Computed values

| formula | space group | case | method | remark | result |
|---|---|---|---|---|---|
| Be₂MgSe₃ | Cc, no. 9 | (010) surface plane, top layer MgBeSe, then Se | r2SCAN | - | calculated electronic band gap of the surface 3.18 eV |
| Ta₂Ba₂O₇ | Cmcm, no. 63 | (010) surface plane, top layer 2 O, then Ba | r2SCAN | - | O surface-atom displacement along the outward normal, referenced to the slab center -0.03 angstrom |
| orthorhombic PtSi | Pnma | dilute Bi solute | r2SCAN | it replaces Si | E_sol at the solubility limit 2.18 eV; solute-induced volume change 14.3 Å³ per solute atom |
| Al₂IrRhFe₂Ti₂ | P4̄m2, no. 115 | (101) surface plane, top layer 2 Ti, then RhIr, from the bulk band edges | HSE06 | - | CBM depth below vacuum 2.04 eV |
| La₄As₃ | I4̄3d, no. 220 | (211) surface plane, top layer half a plane of La, then La and As | r²SCAN+rVV10 | - | mean surface excess energy per unit area 1.13 J/m^2; isotropic part of the mean tensile surface stress 0.7 N/m |
| zirconium disulphide | P6₃mc, no. 186 | Nb(Zr), defect formation energy minimized over growth conditions | r²SCAN+rVV10 with HSE06 band edges | - | formation energy for E_F in the middle of the band gap 0.59 eV |
| Bi₄Au₃Nd₃ | I4̄3d, no. 220 | (110) surface plane, top layer 2 Bi, then NdAu | r²SCAN+rVV10 | - | work function φ 4.50 eV |
| Zr₃GeO₈ | I4̄2m, no. 121 | Al(Ge) | DD-RSH-CAM | - | (+/−) charge transition level above the VBM 1.73 eV; (+/−) charge transition level below the CBM 5.02 eV |
| BaNiS2 | P4/nmm | (110) surface, ending in half a plane of S over BaNiS | r2SCAN | - | S surface-atom displacement along the outward normal, referenced to the slab center -0.14 angstrom |
| yttrium molybdate | P4̄2₁m, no. 113 | Mg(Y), defect formation energy minimized over growth conditions | r²SCAN with HSE06 band edges | - | formation energy at the VBM for charge state +1 1.83 eV; formation energy at the VBM for charge state 0 2.65 eV; formation energy at the VBM for charge state -1 4.04 eV |
| Zn3Mo2O9 | P21/m | (100) surface, ending in O over Mo, from the bulk band edges | HSE06 | - | VBM depth below vacuum 8.69 eV |
| ScY₃O₆ | R3̄, no. 148 | (213̄4) surface plane, top layer YO, then YO and O, from the bulk band edges | HSE06 | - | VBM depth below vacuum 6.24 eV |
| diamond cubic Si | Fd-3m | interstitial W | r²SCAN with HSE06 band edges | - | zero-phonon line for electron capture in charge state +1 0.69 eV; lattice reorganization energy λ (e⁻ capture, initial q = +1) 0.09 eV; emission maximum assuming radiative electron capture by a center of charge +1 0.60 eV; emission linewidth at room temperature for electron capture by the +1 charge state 0.17 eV |
| ZrCaNa₂Si₂O₇F₂ | P2₁/c, no. 14 | small electron polaron | r2SCAN | - | energy gain upon self-trapping 1.04 eV; depth of the level below the bottom of the conduction band 2.40 eV; lattice distortion energy 1.36 eV; barrier height for site-to-site hopping 0.41 eV |
| MgSrSbF | P4/nmm, no. 129 | (101) surface plane, top layer Sb, then MgF, from the bulk band edges | HSE06 | - | CBM depth below vacuum 3.44 eV |
| Nb₅SrSe₈ | C2/m, no. 12 | (001) surface plane, top layer Se, then Se and Se and, on the other side, top layer Nb, then SrSe₂ | r2SCAN | - | mean surface excess energy per unit area 0.71 J/m^2; isotropic part of the mean tensile surface stress 0.2 N/m |
| Ba₄P₃ | Pbam, no. 55 | neutral V(P), Wyckoff 4f, x = 0, y = 0.5, z = 0.1, phosphorus-rich growth conditions | r²SCAN+rVV10 | - | defect formation energy 2.35 eV |
| CdMg₅S₆ | C2/m, no. 12 | (101̄) surface plane, top layer CdMg5S6, then CdMg5S6 | r2SCAN | - | calculated electronic band gap of the surface 2.45 eV |
| HfGd₂O₅ | Cmcm, no. 63 | (110) surface plane, top layer 3 O, then Hf | r2SCAN | - | specific surface energy 0.83 J/m^2 |
| Sc2O3 | Ia-3 | Hf migration by the interstitial mechanism, bixbyite, charge +2, unpaired electrons: 2 | HSE06 | - | E_mig for 3D diffusion 2.24 eV |
| alpha-distrontium divanadate | P1̄, no. 2 | (100) surface plane, top layer 2 O, then O, from the bulk band edges | r2SCAN | - | CBM depth below vacuum 4.01 eV |
| GaLa₃ | Pm3̄m, no. 221 | (111) surface plane, top layer GaLa3, then GaLa3 | r2SCAN | - | La surface-atom displacement along the outward normal, referenced to the slab center 0.01 angstrom; Ga surface-atom displacement along the outward normal, referenced to the slab center -0.29 angstrom |
| GaGeTe | R-3m | Br on Te's site | r²SCAN+rVV10 with HSE06 band edges | further charges may be stable | no-phonon line energy for hole trapping by the defect in charge state -1 0.62 eV; relaxation energy for hole capture in charge state -1 0.36 eV; ⟨ħω⟩ (h⁺ capture, initial q = -1) 14 meV; lower bound on the HR factor for hole capture at charge -1 25.0; classical barrier height E_b for nonradiative h⁺ capture at q = -1 0.04 eV |
| AuSeO₃Cl | P1̄, no. 2 | S(O), Wyck. 2i, x/a = 0.09, y/b = 0.0, z/c = 0.68 | r²SCAN+rVV10 with HSE06 band edges | - | (2+/+) charge transition level above the VBM 0.04 eV; (2+/+) charge transition level below the CBM 2.72 eV; (+/0) charge transition level above the VBM 0.58 eV; (+/0) charge transition level below the CBM 2.18 eV |
| yttrium aluminium monoclinic (Y₄Al₂O₉) | - | (201̄) surface plane, top layer half a plane of AlO₂, then half a plane of Y₄O₅, half a plane of AlO₂ and AlO₂, from the bulk band edges | r2SCAN | - | CBM depth below vacuum 1.19 eV |
| BiKP₂S₇ | P2₁/c, no. 14 | (010) surface plane, top layer S, then KS | r²SCAN+rVV10 | - | E_SS − E_V (filled surface states) 0.15 eV; isotropic part of the surface stress tensor (positive for tension) 0.0 N/m |
| Y₄Sb₃ | I4̄3d, no. 220 | (100) surface plane, top layer half a plane of Y, then 2 Sb | r²SCAN+rVV10 | - | work function φ 3.51 eV |
| CuZr₄P | P4/mcc, no. 124 | isolated Al impurity | r2SCAN | it replaces P; with a chemical potential of -3.6 eV for the replaced atom | solution energy relative to the elemental solute -1.61 eV |
| ZnCs₃H₅ | I4/mcm, no. 140 | Cu(Zn) | r²SCAN with HSE06 band edges | - | zero-phonon line for electron capture in charge state 0 2.24 eV; lattice reorganization energy λ (e⁻ capture, initial q = 0) 1.25 eV; mean energy of the phonons coupled to electron capture by a center of charge 0 80 meV; classical electron capture barrier ΔE_b (initial charge 0) 0.20 eV; emission maximum assuming radiative electron capture by a center of charge 0 0.99 eV; emission linewidth at room temperature for electron capture by the 0 charge state 0.78 eV |
| KCaN₃H₆ | P2₁/c, no. 14 | (010) surface plane, top layer H, then KNH₃ | r2SCAN | - | H surface-atom displacement along the outward normal, referenced to the slab center -0.06 angstrom |
| MgGe₂O₅ | P1̄, no. 2 | Geᵢ | DD-RSH-CAM | further charges may be stable | (4+/2+) charge transition level above the VBM 4.32 eV; (4+/2+) charge transition level below the CBM 2.09 eV; (2+/0) charge transition level above the VBM 4.52 eV; (2+/0) charge transition level below the CBM 1.89 eV |
| LaAs2 | P21/c | Ge on As's site, site 4e at 0.28 0.62 0.45, in the growth that favours it most | r²SCAN+rVV10 with HSE06 band edges | - | formation energy for E_F in the middle of the band gap 0.91 eV |